Q: What does GLLB-SC give for monoclinic YAl3O6 (space group C2/m, No. 12) (biaxially strained by -2.4% in the (001) plane)?
A: The electron effective mass m* is 0.46 m₀.

Q: What does WC give for monoclinic ordered Hf0.25Zr0.25Ti0.5O2 (space group Pm, No. 6)?
A: The electron effective mass m* is 1.56 m₀.